[hybrid DFT (HSE06)] monoclinic hafnium dioxide (space group P21/c, #14), carbon-vacancy pair (CO–VO) (remark: C_O–v_O(+8) may not be converged; the host may rearrange around C_O(+6); C_O(+6) may not be converged): binding energy (positive if they attract) (C_O(+6) + v_O(+2) → C_O–v_O(+8)) = -2.37 eV